DFT results

LDA run on Fe1 Ni2 Pt1 [Pmm2, orthorhombic] finished: net magnetic moment μ = 1.16 μB per atom
PBEsol run on ordered Sr0.5Ca0.5RuO3 [I-42m, tetragonal], -1.5% uniaxial strain along [110] finished: net magnetic moment μ = 0.32 μB per atom